Simulation summary

Q: What does DFT (PBEsol) give for Fe3VSc4O12 (P-1) (remark: doubtful)?
A: The energy of mixing from ScVO3 and ScFeO3 in the Pnma structure is -7.506 meV/atom.